Mg5Rh4Pt (space group P4/mmm) / GGA-PBEsol (remark: without LO-TO splitting) / highest phonon wavenumber at q = 0 (without LO–TO splitting): 337 cm^-1
HfGa2 (space group Cmmm) / r²SCAN / density of states within about 0.2 eV of the Fermi energy: 0.287 states/eV per atom
WMo3Se2Te6 (space group Cm, #8), neutral point defect V_Se (site 1 of 2), 24-atom supercell / TM / computed HOMO-LUMO gap: 0.000 eV
TiNbPdZn (space group P4mm, #99), neutral point defect Pd_Nb, 32-atom supercell / r²SCAN / average outward displacement of the defect's nearest neighbors: -0.026 Å / largest displacement magnitude among host-lattice atoms: 0.077 Å
Hf2Zr5C3N4 (space group Cm, #8), neutral point defect V_Zr (site 1 of 5), 42-atom supercell / HISS / density of states within about 0.4 eV of the Fermi energy: 0.168 states/eV per atom
Fe4Pt2Pd2Ni, (100)-oriented film, roughly 11 angstroms thick, using the ordered phase's crystallographic axes, outermost palladium atoms replaced by silver / GGA-PBEsol / magnetic moment per atom: 1.5 Bohr magnetons per atom
Sr2Pd4P3Sb (space group P-4m2, #115), point defect Cd_Sb, 1/4 substitution / r2SCAN+SOC / energy of substitution: 0.2 eV
Ba5Mg4In4 (101) surface (space group C2/m, #12), 14.1 Å thick layer / r2SCAN+SOC / computed energy band gap: 0.0 eV
beta-LiPb (space group Pm-3m, #221), point defect Ni_Li, 6.25% Ni substitution / GGA-PBEsol / lattice parameter along the a axis: 3.496 Å / average distance from the dopant site to its 8 nearest neighbors: 2.910 Å / change in average atomic volume: -1.460 %
BaCaZn, (100) film, about 14 Å thick (on the ordered crystal's own axes), with Sr for the outermost Ca / DFT-LDA / work function: 1.4 eV
CuSn2GaO4 (100) surface (space group C2/m, #12), 11.3 Å thick layer / GGA-PBEsol / computed energy band gap: 1.2 eV
GdHg, (110)-oriented film, film thickness ~13 Å / r²SCAN / magnetic moment per atom: 3.9 Bohr magnetons per atom
HfW3C4 (space group C2/m) / GGA-PBEsol (remark: without LO-TO splitting) / highest phonon wavenumber at q = 0 (without LO–TO splitting): 722 cm^-1
V3PO7 (11-20) surface (space group R3m, #160), 8.0 Å thick layer / HISS / magnetic moment per atom: 0.5 Bohr magnetons per atom
LaPdAuAg (11-20) surface (space group R3m, #160), 6.9 Å thick layer / r2SCAN+SOC / work function: 3.8 eV
Na2TlAs (space group P21/m), (010) surface, 6.8 Å film / r2SCAN+D4 / computed direct band gap: 0.965 eV